1. hexagonal Ba3CaSr3 (P63/m): GGA-PBEsol volume 52.7 Å³ per atom
2. Ga4P3Sb (Cm), (010) surface, 4.0 Å film: GGA-PBEsol ionization energy 5.35 eV
3. Sc2Zr3N4 (P-3m1), (10-10) surface, 5.6 Å film: HISS density of states within about 0.2 eV of the Fermi level 0.334 states/eV per atom
4. tetragonal AgAu4Mn(101) surface (P4/mmm), 12.5 Å thin film: GGA-PBEsol (remark: not the ground state) magnetic moment 0.70 μB per atom